Crystal  Symmetry  Functional  Effective mass of electrons [mₑ]
PdF2  P21/c, #14  r2SCAN+rVV10  2.10
Al4GeS7  Pmn21, #31  r2SCAN  0.93
RuAs3O9  P-1, #2  r2SCAN  18.00
ScIn2VO6  R3  r2SCAN+U  0.52
KBi2CuS4  Cmc21, #36  r2SCAN  0.35
Cu2HgSnTe2Se2  C2, #5  HSE06+SOC  0.06
Mo(PO4)2  P-3m1  r2SCAN+rVV10  0.76
Sr5(BO3)3Cl  C2221  r2SCAN  0.59
IrF4  P21/c, #14  r2SCAN+rVV10  19.00
TlAgCoBr4  I-4, #82  r2SCAN+U+rVV10  27.00
Sr3Bi2Te2S4  R-3m  r2SCAN+rVV10  0.26
Rb2H2Te  C2/c, #15  r2SCAN+rVV10  1.00
C26H20B2F8N8Pd  P-1, #2  r2SCAN+rVV10  12.00
Na2Ni2ZrS4  P-1  r2SCAN  0.55
Li6VCl8  Fm-3m  r2SCAN+U  2.60
Tl2Zr3OF12  R-3m, #166  r2SCAN  33.00
CsBaVO4  Pnma, #62  r2SCAN  9.20
Mg2BeBr6  C2/c, #15  r2SCAN+rVV10  0.37
SrCu2GeS4  I-42m, #121  r2SCAN  0.52
BaPb2Te3  Immm, #71  r2SCAN+rVV10  0.19
Bi2SF4  P42/mnm  r2SCAN  0.20
Mg2In2Se4S  P-3m1, #164  r2SCAN+rVV10  0.17
Rb2HgSnSe4  I-42m, #121  r2SCAN+rVV10  0.40
orthorhombic Cu2MnGeSe4  -  r2SCAN  0.21